DFT results

We ran r2SCAN+rVV10 on Ce-doped polar orthorhombic ZrO2 (Pca2₁) with Ce on 6.25% of cation sites ((111) film at 0% biaxial strain, one quasi-random Zr30Ce2O64 cell, uniform polarization reversal with the polar and spacer layers swapping roles) and found that its transition-state cell volume normalized per cation site is 34.40 Å3 and its calculated E_g (at the transition state) is 2.60 eV.
When the point defect B_{C} in zinc-blende SiC (3C polytype, charge +1, spin 1, about C3v symmetry, nucleus: Si with 4 C at 1.88 to 1.89 Å, 3.64 Å from the atom with the most spin, mean of 3 alike) is calculated with DD-PBE0 on HSE06 geometries (remark: the ground state is unsure; the isotropic part lacks core polarization), the Si-29 contact hyperfine constant is 3.60 MHz and the axial spin-dipolar term b of the ²⁹Si A-tensor (A∥ = a_iso + 2b) is -0.12 MHz.
When a surface Cu atom (bonded to 9 Cu, and to Cl of the adsorbate; level with the adsorbate-free surface's top heavy atom; one of 6 alike) beside reacted GeCl2 (split into Ge (on Cu) and 2 × Cl (on Cu)) on bare Cu(111) slab (coverage 1.14 per nm²) is calculated with r2SCAN+rVV10 (remark: other products may be lower), the shortest Cu–Cu bond length is 2.47 Å, the longest Cu-Cu bond distance is 2.58 Å and the Cu–Cl(ads) bond length is 2.36 Å.
When interstitial B segregated to the Al3Sc(111)/WC-structured TaN(0001) interface with N termination of the TaN (one solute atom per 0.87 nm², matched at 1:4 surface cells, rotated by 0°, TaN strained by -1.6% and -1.6%) is calculated with DFT-PBEsol (remark: not checked against measurements; an idealized interface, with no sites tried inside the TaN), the ΔE_seg for the preferred segregation site, vs an interstitial site in bulk Al3Sc (<0 = bound) is 0.23 eV.